{"compound": "Ir", "space_group": "Fm-3m", "method": "r²SCAN", "formation energy from the elements [eV atom⁻¹]": 0.1}
{"compound": "Ca4LaAsSe4", "space_group": "I4/m", "method": "r²SCAN+rVV10", "calculated density [g cm⁻³]": 4.29, "energy relative to the most stable decomposition products [meV per atom]": 39, "cohesion energy [eV atom⁻¹]": 4.89}